Relaxed structures from a DFT study of Cu substituting for Al at the coincidence interface of NiAl(110) with Ta-terminated WC-type TaN(0001)

They can include metastable forms and reference structures, such as a clean host or a free molecule. Learned potentials proposed many of the starting structures, and made any amorphous part.

A periodic cell (Al77CuN60Ni78Ta80), relaxed in r2SCAN with the first 66 atoms held:
296
Lattice="-8.5906 8.0993 0 -5.7271 -12.149 0 -0.0582 0.4346 23.472" pbc="T T T"
Ni -6.718 -8.091 0.208
Ni -8.602 -3.862 0.227
Ni -9.191 -7.837 0.317
Ni -6.102 -4.305 0.259
Ni -3.56 -4.176 0.258
Ni -12.082 -3.805 0.308
Ni -11.728 -0.152 0.332
Ni -0.564 -0.095 0.284
Ni -8.913 0.208 0.302
Ni -9.167 4.173 0.252
Ni -5.968 4.305 0.345
Al -4.942 -9.923 0.364
Al -4.818 -6.424 0.356
Al -10.448 -5.653 0.384
Al -2.179 -2.166 0.442
Al -10.343 -2.115 0.378
Al -7.555 -1.764 0.414
Al -1.997 1.885 0.4
Al -10.459 2.085 0.374
Al -7.443 2.376 0.408
Al -7.668 6.096 0.378
Al -4.993 -2.033 0.492
Ni -3.462 -0.178 0.512
Ni -6.156 0.343 0.475
Al -4.598 2.141 0.517
Al -7.687 -6.005 0.758
N -4.347 -6.405 20.047
N -5.057 -9.253 20.054
N -7.192 -7.238 20.104
N -9.377 -5.212 20.108
N -6.496 -4.389 20.088
N -3.619 -3.574 20.053
N -11.529 -3.186 20.069
N -8.662 -2.391 20.101
N -5.774 -1.571 20.094
N -2.891 -0.736 20.09
N -10.801 -0.348 20.075
N -7.946 0.446 20.101
N -5.075 1.257 20.11
N -2.199 2.089 20.079
N -10.095 2.502 20.054
N -7.24 3.281 20.074
N -4.354 4.089 20.077
N -9.35 5.323 20.077
N -6.504 6.116 20.08
N -8.64 8.171 20.066
Ta -6.258 -10.439 21.516
Ta -8.389 -8.433 21.543
Ta -5.473 -7.631 21.539
Ta -10.57 -6.49 21.504
Ta -4.807 -4.744 21.475
Ta -12.706 -4.4 21.525
Ta -6.971 -2.798 21.55
Ta -4.045 -1.955 21.532
Ta -12.017 -1.556 21.528
Ta -1.183 -1.141 21.531
Ta -9.159 -0.771 21.541
Ta -11.3 1.288 21.519
Ta -8.502 2.066 21.524
Ta -5.632 2.887 21.543
Ta -10.563 4.123 21.522
Ta -7.689 4.861 21.549
Ta -7.681 -5.612 21.599
Ta -9.924 -3.611 21.555
Ta -6.274 0.002 21.598
Ta -3.388 0.92 21.597
Ni -3.377 -6.102 2.346
Ni -11.924 -1.974 2.343
Ni -6.297 -10.115 2.415
Al -4.814 -8.119 2.395
Ni -11.878 -5.942 2.38
Al -4.806 -4.051 2.414
Al -13.401 -3.992 2.361
Al -1.963 -4.04 2.376
Al -10.438 -3.924 2.402
Ni -8.959 -1.928 2.431
Al -1.952 -0.011 2.435
Al -10.429 0.053 2.37
Ni -9.012 2.123 2.377
Al -7.598 4.179 2.382
Ni -9.119 6.114 2.383
Al -7.693 -8.073 2.478
Ni -6.164 -6.072 2.539
Al -7.582 -3.967 2.47
Ni -3.456 -2.01 2.515
Ni -6.222 -1.93 2.546
Al -7.598 0.132 2.451
Al -4.801 0.07 2.524
Ni -3.332 2.05 2.533
Ni -6.145 2.144 2.498
Al -4.749 4.149 2.461
Ni -9.126 -5.993 2.585
Ni -11.923 -3.961 4.384
Ni -3.359 -3.972 4.429
Al -13.357 -1.968 4.403
Al -10.475 -1.962 4.414
Ni -11.899 0.042 4.374
Ni -0.477 0.041 4.426
Ni -9.044 0.074 4.448
Al -10.491 2.09 4.394
Ni -9.061 4.123 4.38
Al -7.621 6.139 4.407
Al -7.631 -10.072 4.501
Ni -9.084 -8.031 4.532
Ni -6.208 -8.042 4.464
Al -10.525 -6.003 4.525
Al -7.639 -6.022 4.528
Al -4.741 -6.032 4.465
Ni -9.053 -3.995 4.484
Ni -6.211 -4.019 4.492
Al -7.64 -1.964 4.531
Al -4.811 -1.962 4.543
Al -1.914 -1.974 4.452
Ni -3.359 0.042 4.525
Ni -6.221 0.081 4.547
Al -7.634 2.107 4.477
Al -4.767 2.087 4.544
Ni -6.188 4.103 4.463
Al -4.72 -8.032 6.425
Ni -3.322 -5.968 6.444
Al -13.344 -3.984 6.418
Ni -11.893 -1.98 6.439
Al -10.493 0.066 6.419
Al -10.483 4.128 6.429
Ni -9.031 6.138 6.449
Ni -6.154 -10.04 6.463
Al -7.607 -8.032 6.528
Ni -11.949 -6.01 6.509
Ni -6.18 -6.022 6.522
Al -10.499 -4.009 6.484
Al -4.801 -3.964 6.467
Ni -9.102 -1.982 6.523
Ni -3.326 -1.951 6.508
Al -7.666 0.054 6.545
Al -1.89 0.078 6.468
Ni -9.088 2.094 6.478
Ni -3.318 2.103 6.546
Al -7.612 4.097 6.453
Ni -9.072 -6.036 6.578
Al -7.648 -3.994 6.55
Ni -6.239 -1.947 6.586
Al -4.771 0.068 6.573
Ni -6.212 2.055 6.563
Al -4.788 4.093 6.563
Ni -11.967 -4.056 8.448
Ni -3.391 -3.919 8.385
Ni -11.884 0.076 8.385
Ni -0.446 0.11 8.406
Ni -9.022 4.085 8.4
Al -7.538 -9.989 8.546
Ni -6.047 -7.993 8.482
Al -4.727 -5.959 8.509
Al -13.27 -1.959 8.483
Al -1.835 -1.912 8.489
Ni -9.169 0.03 8.498
Ni -3.22 0.113 8.547
Al -7.704 2.017 8.546
Al -10.55 2.074 8.498
Al -7.649 6.079 8.532
Ni -9.01 -8.036 8.582
Al -10.548 -6.117 8.563
Al -7.586 -5.983 8.574
Ni -9.14 -4.047 8.569
Ni -6.163 -3.926 8.568
Al -10.52 -2 8.595
Al -7.704 -1.974 8.597
Al -4.737 -1.875 8.563
Ni -6.253 0.061 8.62
Al -4.719 2.068 8.594
Ni -6.266 4 8.617
Al -10.534 4.15 10.196
Al -13.547 -4.063 10.424
Ni -5.971 -9.792 10.509
Al -4.419 -7.971 10.496
Al -7.37 -7.862 10.534
Al -10.704 -4.383 10.537
Al -1.81 0.267 10.549
Ni -6.02 -5.846 10.59
Ni -3.517 -5.701 10.641
Al -7.657 -4.025 10.57
Al -4.758 -3.592 10.574
Ni -11.888 -2.389 10.591
Cu -10.59 -0.188 10.626
Al -4.644 -0.073 10.578
Al -7.906 0.221 10.582
Ni -6.051 1.881 10.616
Al -7.739 3.693 10.602
Al -4.731 4.113 10.578
Ni -8.991 -6.06 10.668
Ni -9.125 -2.166 10.699
Ni -2.912 -1.823 10.706
Ni -6.397 -1.74 10.652
Ni -3.185 2.226 10.652
Ni -8.996 5.874 10.7
Ni -6.494 5.889 10.711
Ni -9.664 2.043 10.779
Ta -6.302 -10.52 12.838
Ta -12.01 -1.5 12.849
Ta -10.56 4.105 12.828
Ta -8.509 -8.449 12.9
Ta -5.631 -7.644 12.883
Ta -10.556 -6.405 12.889
Ta -7.683 -5.661 12.886
Ta -4.853 -4.869 12.92
Ta -12.645 -4.391 12.885
Ta -9.793 -3.548 12.895
Ta -6.994 -2.775 12.904
Ta -4.2 -1.987 12.871
Ta -1.252 -1.183 12.883
Ta -9.133 -0.726 12.894
Ta -6.296 0.065 12.891
Ta -3.433 0.854 12.889
Ta -11.262 1.286 12.851
Ta -8.346 2.084 12.883
Ta -5.582 2.913 12.902
Ta -7.674 4.971 12.95
N -5.093 -9.269 14.325
N -4.36 -6.438 14.345
N -9.353 -5.201 14.349
N -3.657 -3.591 14.319
N -11.494 -3.159 14.331
N -2.941 -0.768 14.33
N -10.799 -0.339 14.336
N -2.234 2.072 14.335
N -10.066 2.48 14.316
N -9.365 5.328 14.34
N -8.646 8.15 14.33
N -7.243 -7.246 14.36
N -6.511 -4.409 14.353
N -8.649 -2.358 14.36
N -5.807 -1.564 14.357
N -7.927 0.463 14.367
N -5.079 1.275 14.35
N -7.215 3.314 14.379
N -4.371 4.124 14.369
N -6.483 6.145 14.363
Ta -10.562 4.108 15.741
Ta -6.269 -10.476 15.75
Ta -8.419 -8.451 15.776
Ta -5.555 -7.645 15.761
Ta -10.558 -6.413 15.781
Ta -7.701 -5.613 15.779
Ta -4.836 -4.805 15.766
Ta -12.705 -4.387 15.761
Ta -9.842 -3.58 15.772
Ta -6.983 -2.778 15.781
Ta -4.121 -1.97 15.762
Ta -11.995 -1.559 15.751
Ta -1.258 -1.156 15.761
Ta -9.129 -0.747 15.774
Ta -6.267 0.058 15.781
Ta -3.407 0.863 15.772
Ta -11.277 1.274 15.752
Ta -8.413 2.087 15.772
Ta -5.552 2.895 15.783
Ta -7.697 4.923 15.786
N -5.072 -9.258 17.198
N -7.221 -7.232 17.219
N -4.356 -6.426 17.198
N -9.362 -5.207 17.224
N -6.509 -4.401 17.22
N -3.635 -3.584 17.198
N -11.513 -3.18 17.207
N -8.651 -2.373 17.222
N -5.787 -1.563 17.221
N -2.923 -0.75 17.212
N -10.799 -0.347 17.204
N -7.934 0.46 17.222
N -5.07 1.267 17.226
N -2.209 2.079 17.211
N -10.084 2.491 17.197
N -7.219 3.293 17.223
N -4.357 4.101 17.222
N -9.37 5.324 17.205
N -6.501 6.136 17.216
N -8.649 8.159 17.201
Ta -6.262 -10.466 18.643
Ta -5.547 -7.631 18.647
Ta -4.831 -4.796 18.636
Ta -12.706 -4.398 18.648
Ta -11.991 -1.56 18.644
Ta -11.276 1.277 18.639
Ta -10.557 4.115 18.636
Ta -8.41 -8.448 18.662
Ta -10.559 -6.427 18.658
Ta -7.695 -5.613 18.681
Ta -9.844 -3.591 18.665
Ta -6.983 -2.778 18.668
Ta -4.111 -1.958 18.655
Ta -1.248 -1.15 18.652
Ta -9.129 -0.758 18.662
Ta -6.263 0.052 18.678
Ta -3.398 0.868 18.672
Ta -8.415 2.076 18.655
Ta -5.55 2.88 18.668
Ta -7.697 4.916 18.658

A periodic cell (Al77CuN60Ni78Ta80), relaxed in r2SCAN with the first 66 atoms held:
296
Lattice="-8.5906 8.0993 0 -5.7271 -12.149 0 -0.0582 0.4346 23.472" pbc="T T T"
Ni -6.718 -8.091 0.208
Ni -8.602 -3.862 0.227
Ni -9.191 -7.837 0.317
Ni -6.102 -4.305 0.259
Ni -3.56 -4.176 0.258
Ni -12.082 -3.805 0.308
Ni -11.728 -0.152 0.332
Ni -0.564 -0.095 0.284
Ni -8.913 0.208 0.302
Ni -9.167 4.173 0.252
Ni -5.968 4.305 0.345
Al -4.942 -9.923 0.364
Al -4.818 -6.424 0.356
Al -10.448 -5.653 0.384
Al -2.179 -2.166 0.442
Al -10.343 -2.115 0.378
Al -7.555 -1.764 0.414
Al -1.997 1.885 0.4
Al -10.459 2.085 0.374
Al -7.443 2.376 0.408
Al -7.668 6.096 0.378
Al -4.993 -2.033 0.492
Ni -3.462 -0.178 0.512
Ni -6.156 0.343 0.475
Al -4.598 2.141 0.517
Al -7.687 -6.005 0.758
N -4.347 -6.405 20.047
N -5.057 -9.253 20.054
N -7.192 -7.238 20.104
N -9.377 -5.212 20.108
N -6.496 -4.389 20.088
N -3.619 -3.574 20.053
N -11.529 -3.186 20.069
N -8.662 -2.391 20.101
N -5.774 -1.571 20.094
N -2.891 -0.736 20.09
N -10.801 -0.348 20.075
N -7.946 0.446 20.101
N -5.075 1.257 20.11
N -2.199 2.089 20.079
N -10.095 2.502 20.054
N -7.24 3.281 20.074
N -4.354 4.089 20.077
N -9.35 5.323 20.077
N -6.504 6.116 20.08
N -8.64 8.171 20.066
Ta -6.258 -10.439 21.516
Ta -8.389 -8.433 21.543
Ta -5.473 -7.631 21.539
Ta -10.57 -6.49 21.504
Ta -4.807 -4.744 21.475
Ta -12.706 -4.4 21.525
Ta -6.971 -2.798 21.55
Ta -4.045 -1.955 21.532
Ta -12.017 -1.556 21.528
Ta -1.183 -1.141 21.531
Ta -9.159 -0.771 21.541
Ta -11.3 1.288 21.519
Ta -8.502 2.066 21.524
Ta -5.632 2.887 21.543
Ta -10.563 4.123 21.522
Ta -7.689 4.861 21.549
Ta -7.681 -5.612 21.599
Ta -9.924 -3.611 21.555
Ta -6.274 0.002 21.598
Ta -3.388 0.92 21.597
Ni -3.38 -6.113 2.349
Ni -11.928 -1.981 2.338
Ni -6.304 -10.125 2.411
Al -4.821 -8.128 2.391
Ni -11.887 -5.951 2.381
Al -4.815 -4.066 2.414
Al -1.97 -4.05 2.375
Al -13.408 -4.003 2.361
Al -10.45 -3.934 2.403
Ni -8.966 -1.941 2.431
Al -10.433 0.043 2.37
Al -1.958 -0.025 2.436
Ni -9.018 2.112 2.38
Al -7.608 4.17 2.383
Ni -9.124 6.102 2.384
Al -7.71 -8.089 2.468
Ni -6.174 -6.087 2.538
Al -7.596 -3.984 2.476
Ni -6.235 -1.951 2.542
Ni -3.465 -2.022 2.513
Al -7.609 0.118 2.454
Al -4.816 0.052 2.522
Ni -3.347 2.028 2.531
Ni -6.16 2.132 2.498
Al -4.764 4.135 2.461
Ni -9.142 -6.007 2.581
Ni -6.228 -8.068 4.444
Ni -11.937 -3.981 4.388
Ni -3.373 -3.996 4.428
Al -13.372 -1.992 4.391
Al -10.487 -1.986 4.413
Ni -11.907 0.019 4.371
Ni -0.489 0.019 4.43
Al -10.506 2.067 4.401
Ni -9.075 4.098 4.378
Al -7.637 6.118 4.413
Al -7.649 -10.099 4.49
Ni -9.108 -8.057 4.523
Al -7.657 -6.05 4.525
Al -4.754 -6.058 4.462
Al -10.546 -6.029 4.527
Ni -6.229 -4.051 4.496
Ni -9.073 -4.027 4.486
Al -7.655 -1.993 4.529
Al -4.828 -1.991 4.539
Al -1.928 -1.998 4.452
Ni -9.06 0.048 4.462
Ni -3.378 0.018 4.517
Ni -6.243 0.051 4.547
Al -7.652 2.081 4.482
Al -4.793 2.06 4.537
Ni -6.21 4.078 4.468
Ni -6.176 -10.079 6.445
Al -4.748 -8.07 6.4
Al -13.364 -4.023 6.426
Ni -11.921 -2.016 6.42
Al -10.515 0.029 6.435
Al -10.51 4.09 6.431
Al -7.638 -8.067 6.501
Ni -11.974 -6.056 6.521
Ni -6.194 -6.057 6.521
Ni -3.357 -6.009 6.454
Al -10.527 -4.05 6.489
Al -7.67 -4.029 6.55
Al -4.823 -4.005 6.466
Ni -9.118 -2.016 6.514
Ni -3.348 -1.989 6.501
Al -1.913 0.039 6.462
Ni -9.11 2.059 6.483
Ni -3.355 2.063 6.519
Al -7.641 4.06 6.464
Ni -9.056 6.105 6.458
Ni -9.094 -6.069 6.575
Ni -6.26 -1.987 6.585
Al -7.689 0.019 6.556
Al -4.796 0.03 6.564
Ni -6.234 2.02 6.568
Al -4.809 4.061 6.563
Ni -6.119 -8.066 8.412
Ni -3.436 -3.987 8.383
Ni -11.932 0.007 8.366
Ni -0.479 0.085 8.415
Ni -9.067 4.032 8.413
Al -7.609 -10.046 8.494
Ni -12.008 -4.119 8.474
Al -10.562 -2.085 8.543
Al -13.291 -1.997 8.475
Al -1.865 -1.968 8.49
Ni -3.262 0.054 8.524
Al -10.59 2.021 8.494
Al -7.689 6.026 8.539
Ni -9.013 -8.058 8.578
Al -10.563 -6.147 8.569
Al -4.77 -6.055 8.563
Al -7.599 -6.015 8.57
Ni -9.155 -4.081 8.573
Ni -6.182 -3.967 8.561
Al -7.718 -2.004 8.594
Al -4.759 -1.919 8.565
Ni -9.21 -0.025 8.56
Ni -6.257 0.037 8.618
Al -7.728 1.981 8.55
Al -4.731 2.041 8.588
Ni -6.282 3.967 8.623
Al -10.608 4.056 10.204
Ni -6.099 -9.965 10.375
Cu -4.598 -8.107 10.512
Al -7.32 -7.912 10.522
Al -13.604 -4.15 10.451
Al -10.741 -0.171 10.548
Al -1.864 0.215 10.537
Ni -6.091 -5.813 10.618
Al -10.713 -4.413 10.552
Al -7.706 -4.005 10.569
Al -4.787 -3.634 10.575
Ni -11.951 -2.424 10.593
Ni -6.402 -1.761 10.649
Al -4.652 -0.093 10.578
Al -7.862 0.204 10.594
Ni -6.036 1.88 10.619
Al -7.758 3.668 10.604
Al -4.732 4.114 10.577
Ni -8.942 -6.093 10.665
Ni -3.579 -5.82 10.704
Ni -9.193 -2.109 10.666
Ni -2.945 -1.883 10.69
Ni -3.193 2.216 10.65
Ni -9.057 5.784 10.691
Ni -6.531 5.875 10.71
Ni -9.67 1.97 10.781
Ta -6.273 -10.504 12.797
Ta -10.542 4.114 12.833
Ta -8.496 -8.438 12.889
Ta -5.576 -7.622 12.859
Ta -10.545 -6.4 12.884
Ta -7.67 -5.653 12.886
Ta -4.834 -4.86 12.936
Ta -12.635 -4.381 12.893
Ta -9.787 -3.539 12.893
Ta -6.983 -2.773 12.904
Ta -4.187 -1.983 12.869
Ta -11.981 -1.491 12.86
Ta -1.233 -1.18 12.876
Ta -9.125 -0.713 12.903
Ta -6.28 0.068 12.898
Ta -3.422 0.863 12.886
Ta -11.24 1.286 12.893
Ta -8.33 2.085 12.894
Ta -5.57 2.915 12.902
Ta -7.666 4.971 12.944
N -5.074 -9.259 14.318
N -7.223 -7.24 14.349
N -9.344 -5.195 14.344
N -3.644 -3.584 14.325
N -11.483 -3.155 14.335
N -2.929 -0.762 14.325
N -2.218 2.079 14.321
N -10.049 2.487 14.331
N -9.354 5.333 14.339
N -8.634 8.16 14.319
N -4.347 -6.434 14.356
N -6.501 -4.404 14.357
N -8.639 -2.352 14.362
N -5.797 -1.562 14.358
N -10.783 -0.335 14.36
N -7.914 0.468 14.373
N -5.067 1.279 14.351
N -7.204 3.317 14.38
N -4.36 4.129 14.364
N -6.475 6.148 14.361
Ta -6.259 -10.47 15.738
Ta -10.552 4.113 15.745
Ta -8.407 -8.447 15.768
Ta -5.547 -7.642 15.757
Ta -10.549 -6.41 15.778
Ta -7.692 -5.61 15.777
Ta -4.827 -4.801 15.773
Ta -12.697 -4.383 15.761
Ta -9.833 -3.577 15.773
Ta -6.974 -2.775 15.783
Ta -4.111 -1.965 15.763
Ta -11.985 -1.555 15.757
Ta -1.249 -1.15 15.757
Ta -9.118 -0.744 15.782
Ta -6.256 0.062 15.783
Ta -3.395 0.868 15.768
Ta -11.267 1.279 15.767
Ta -8.402 2.092 15.778
Ta -5.541 2.899 15.783
Ta -7.688 4.928 15.785
N -5.068 -9.256 17.196
N -7.215 -7.23 17.216
N -4.351 -6.423 17.202
N -9.356 -5.205 17.222
N -6.503 -4.399 17.221
N -3.629 -3.579 17.201
N -11.506 -3.178 17.209
N -8.644 -2.371 17.224
N -5.78 -1.561 17.222
N -2.916 -0.746 17.21
N -10.792 -0.345 17.211
N -7.926 0.462 17.226
N -5.062 1.271 17.226
N -2.201 2.082 17.206
N -10.076 2.495 17.203
N -7.212 3.297 17.224
N -4.349 4.104 17.22
N -9.363 5.328 17.205
N -6.495 6.138 17.215
N -8.644 8.164 17.197
Ta -6.259 -10.465 18.639
Ta -5.544 -7.63 18.646
Ta -4.828 -4.795 18.638
Ta -12.703 -4.396 18.647
Ta -11.988 -1.559 18.645
Ta -11.272 1.278 18.643
Ta -10.553 4.118 18.638
Ta -8.406 -8.446 18.659
Ta -10.555 -6.426 18.657
Ta -7.692 -5.613 18.681
Ta -9.841 -3.59 18.665
Ta -6.979 -2.777 18.669
Ta -4.107 -1.956 18.656
Ta -1.245 -1.148 18.65
Ta -9.126 -0.757 18.665
Ta -6.258 0.053 18.679
Ta -3.394 0.87 18.67
Ta -8.411 2.078 18.657
Ta -5.545 2.882 18.668
Ta -7.693 4.918 18.658

A periodic cell (Al77CuN60Ni78Ta80), relaxed in r2SCAN with the first 66 atoms held:
296
Lattice="-8.5906 8.0993 0 -5.7271 -12.149 0 -0.0582 0.4346 23.472" pbc="T T T"
Ni -6.718 -8.091 0.208
Ni -8.602 -3.862 0.227
Ni -9.191 -7.837 0.317
Ni -6.102 -4.305 0.259
Ni -3.56 -4.176 0.258
Ni -12.082 -3.805 0.308
Ni -11.728 -0.152 0.332
Ni -0.564 -0.095 0.284
Ni -8.913 0.208 0.302
Ni -9.167 4.173 0.252
Ni -5.968 4.305 0.345
Al -4.942 -9.923 0.364
Al -4.818 -6.424 0.356
Al -10.448 -5.653 0.384
Al -2.179 -2.166 0.442
Al -10.343 -2.115 0.378
Al -7.555 -1.764 0.414
Al -1.997 1.885 0.4
Al -10.459 2.085 0.374
Al -7.443 2.376 0.408
Al -7.668 6.096 0.378
Al -4.993 -2.033 0.492
Ni -3.462 -0.178 0.512
Ni -6.156 0.343 0.475
Al -4.598 2.141 0.517
Al -7.687 -6.005 0.758
N -4.347 -6.405 20.047
N -5.057 -9.253 20.054
N -7.192 -7.238 20.104
N -9.377 -5.212 20.108
N -6.496 -4.389 20.088
N -3.619 -3.574 20.053
N -11.529 -3.186 20.069
N -8.662 -2.391 20.101
N -5.774 -1.571 20.094
N -2.891 -0.736 20.09
N -10.801 -0.348 20.075
N -7.946 0.446 20.101
N -5.075 1.257 20.11
N -2.199 2.089 20.079
N -10.095 2.502 20.054
N -7.24 3.281 20.074
N -4.354 4.089 20.077
N -9.35 5.323 20.077
N -6.504 6.116 20.08
N -8.64 8.171 20.066
Ta -6.258 -10.439 21.516
Ta -8.389 -8.433 21.543
Ta -5.473 -7.631 21.539
Ta -10.57 -6.49 21.504
Ta -4.807 -4.744 21.475
Ta -12.706 -4.4 21.525
Ta -6.971 -2.798 21.55
Ta -4.045 -1.955 21.532
Ta -12.017 -1.556 21.528
Ta -1.183 -1.141 21.531
Ta -9.159 -0.771 21.541
Ta -11.3 1.288 21.519
Ta -8.502 2.066 21.524
Ta -5.632 2.887 21.543
Ta -10.563 4.123 21.522
Ta -7.689 4.861 21.549
Ta -7.681 -5.612 21.599
Ta -9.924 -3.611 21.555
Ta -6.274 0.002 21.598
Ta -3.388 0.92 21.597
Ni -3.376 -6.105 2.347
Ni -11.923 -1.974 2.341
Ni -6.302 -10.113 2.413
Al -4.815 -8.119 2.395
Ni -11.88 -5.938 2.376
Al -4.806 -4.055 2.413
Al -13.404 -3.991 2.361
Al -1.963 -4.042 2.375
Al -10.438 -3.925 2.401
Ni -8.958 -1.928 2.428
Al -1.953 -0.013 2.433
Al -10.429 0.053 2.371
Ni -9.011 2.123 2.377
Al -7.595 4.179 2.385
Ni -9.117 6.111 2.385
Al -7.7 -8.074 2.479
Ni -6.168 -6.073 2.54
Al -7.584 -3.97 2.471
Ni -3.456 -2.012 2.513
Ni -6.222 -1.934 2.541
Al -7.599 0.131 2.452
Al -4.803 0.068 2.523
Ni -3.336 2.047 2.531
Ni -6.146 2.144 2.5
Al -4.754 4.15 2.464
Ni -9.128 -5.993 2.584
Ni -11.924 -3.961 4.381
Ni -3.361 -3.974 4.425
Al -13.364 -1.97 4.394
Al -10.473 -1.967 4.411
Ni -11.897 0.036 4.382
Ni -0.484 0.041 4.424
Al -10.492 2.087 4.394
Ni -9.059 4.119 4.377
Al -7.621 6.139 4.41
Al -7.64 -10.072 4.497
Ni -9.101 -8.03 4.543
Ni -6.215 -8.042 4.457
Al -10.527 -6.002 4.524
Al -7.649 -6.025 4.533
Al -4.743 -6.037 4.463
Ni -9.056 -3.998 4.484
Ni -6.211 -4.025 4.49
Al -7.636 -1.968 4.523
Al -4.81 -1.966 4.54
Al -1.913 -1.977 4.454
Ni -3.361 0.041 4.52
Ni -9.044 0.07 4.454
Ni -6.22 0.079 4.543
Al -7.632 2.106 4.477
Al -4.773 2.089 4.546
Ni -6.184 4.106 4.482
Al -4.726 -8.039 6.416
Ni -3.326 -5.978 6.439
Al -13.354 -3.989 6.409
Ni -11.901 -1.986 6.42
Al -10.494 0.057 6.432
Al -10.483 4.122 6.422
Ni -6.163 -10.046 6.451
Al -7.618 -8.036 6.513
Ni -11.962 -6.005 6.486
Ni -6.186 -6.029 6.521
Al -10.5 -4.033 6.495
Al -7.646 -4.001 6.545
Al -4.802 -3.971 6.464
Ni -9.092 -1.988 6.5
Ni -3.325 -1.957 6.506
Al -7.664 0.05 6.543
Al -1.895 0.072 6.465
Ni -9.086 2.089 6.467
Ni -3.336 2.105 6.536
Al -7.615 4.094 6.46
Ni -9.028 6.133 6.458
Ni -9.074 -6.034 6.584
Ni -6.237 -1.952 6.578
Al -4.773 0.062 6.567
Ni -6.21 2.059 6.571
Al -4.798 4.128 6.619
Ni -11.991 -4.038 8.423
Ni -3.388 -3.942 8.379
Ni -11.897 0.057 8.417
Ni -0.452 0.099 8.412
Ni -9.032 4.083 8.399
Al -7.563 -10.012 8.526
Ni -6.074 -8.019 8.452
Al -4.743 -5.971 8.502
Al -10.52 -2.055 8.52
Al -13.278 -1.978 8.467
Al -1.828 -1.929 8.491
Ni -9.174 0.007 8.531
Ni -3.23 0.09 8.536
Al -7.714 2 8.548
Al -10.547 2.069 8.474
Al -7.596 6.061 8.541
Ni -8.972 -8.055 8.575
Cu -10.582 -6.142 8.617
Al -7.612 -5.993 8.576
Ni -9.12 -4.047 8.567
Ni -6.165 -3.943 8.562
Al -7.694 -1.988 8.585
Al -4.735 -1.894 8.563
Ni -6.242 0.051 8.612
Al -4.713 2.065 8.594
Ni -6.305 3.946 8.642
Al -10.55 4.108 10.198
Al -13.552 -4.092 10.428
Ni -6.025 -9.866 10.459
Al -4.572 -7.995 10.46
Al -7.375 -7.889 10.531
Al -10.72 -4.478 10.484
Al -10.598 -0.184 10.549
Al -1.828 0.244 10.546
Al -4.718 4.166 10.539
Ni -6.033 -5.855 10.593
Ni -3.515 -5.789 10.639
Al -7.649 -4.012 10.566
Al -4.748 -3.631 10.566
Ni -11.855 -2.407 10.57
Ni -6.375 -1.765 10.645
Al -4.643 -0.076 10.577
Al -7.833 0.206 10.591
Ni -6.03 1.893 10.614
Al -7.757 3.672 10.61
Ni -8.927 -6.049 10.697
Ni -9.143 -2.131 10.663
Ni -2.928 -1.854 10.693
Ni -3.196 2.226 10.655
Ni -9.025 5.85 10.689
Ni -9.643 1.998 10.773
Ni -6.544 5.843 10.765
Ta -6.302 -10.522 12.83
Ta -12.008 -1.502 12.842
Ta -10.559 4.102 12.827
Ta -8.509 -8.446 12.9
Ta -5.622 -7.643 12.89
Ta -10.554 -6.402 12.886
Ta -7.679 -5.659 12.886
Ta -4.849 -4.869 12.925
Ta -12.647 -4.393 12.886
Ta -9.797 -3.55 12.867
Ta -6.986 -2.774 12.904
Ta -4.195 -1.989 12.867
Ta -1.252 -1.185 12.881
Ta -9.123 -0.72 12.905
Ta -6.281 0.067 12.897
Ta -3.431 0.859 12.89
Ta -11.261 1.275 12.876
Ta -8.339 2.082 12.892
Ta -5.577 2.922 12.89
Ta -7.682 4.965 12.954
N -5.09 -9.271 14.326
N -9.351 -5.198 14.34
N -3.656 -3.592 14.32
N -11.492 -3.16 14.323
N -2.94 -0.768 14.329
N -10.795 -0.342 14.346
N -2.231 2.073 14.334
N -10.062 2.478 14.321
N -9.367 5.328 14.342
N -8.647 8.15 14.327
N -7.243 -7.244 14.36
N -4.359 -6.439 14.353
N -6.508 -4.407 14.355
N -8.649 -2.36 14.353
N -5.803 -1.565 14.357
N -7.92 0.464 14.371
N -5.075 1.279 14.35
N -7.212 3.314 14.38
N -4.37 4.126 14.367
N -6.484 6.143 14.362
Ta -6.268 -10.476 15.749
Ta -10.561 4.107 15.742
Ta -8.418 -8.45 15.775
Ta -5.554 -7.646 15.763
Ta -10.557 -6.412 15.778
Ta -7.699 -5.611 15.779
Ta -4.834 -4.805 15.769
Ta -12.705 -4.387 15.759
Ta -9.841 -3.58 15.765
Ta -6.981 -2.778 15.781
Ta -4.119 -1.97 15.762
Ta -11.993 -1.561 15.751
Ta -1.258 -1.156 15.76
Ta -9.127 -0.748 15.777
Ta -6.264 0.059 15.783
Ta -3.405 0.864 15.771
Ta -11.275 1.272 15.759
Ta -8.41 2.087 15.776
Ta -5.549 2.896 15.781
Ta -7.697 4.924 15.787
N -5.071 -9.259 17.198
N -7.221 -7.232 17.219
N -4.355 -6.426 17.201
N -9.362 -5.205 17.221
N -6.508 -4.4 17.22
N -3.634 -3.583 17.199
N -11.511 -3.18 17.205
N -8.65 -2.374 17.221
N -5.785 -1.563 17.222
N -2.922 -0.75 17.212
N -10.797 -0.349 17.207
N -7.932 0.459 17.224
N -5.069 1.268 17.226
N -2.208 2.079 17.211
N -10.083 2.491 17.2
N -7.217 3.294 17.223
N -4.356 4.102 17.221
N -9.369 5.324 17.206
N -6.5 6.136 17.215
N -8.648 8.159 17.2
Ta -6.261 -10.467 18.642
Ta -5.546 -7.631 18.648
Ta -4.831 -4.796 18.637
Ta -12.705 -4.398 18.647
Ta -11.99 -1.561 18.644
Ta -11.275 1.276 18.641
Ta -10.556 4.115 18.637
Ta -8.41 -8.447 18.662
Ta -10.558 -6.427 18.657
Ta -7.695 -5.613 18.681
Ta -9.844 -3.591 18.663
Ta -6.982 -2.778 18.668
Ta -4.111 -1.958 18.656
Ta -1.248 -1.15 18.652
Ta -9.128 -0.758 18.663
Ta -6.262 0.052 18.679
Ta -3.398 0.869 18.672
Ta -8.414 2.076 18.656
Ta -5.549 2.881 18.668
Ta -7.696 4.916 18.658
